First-principles data

LuNiP (No. 216) by DFT-PBEsol → lowest Γ-point phonon frequency excluding acoustic modes (imaginary reported as negative) 216.5 cm-1, double refraction (ne − no) 0.000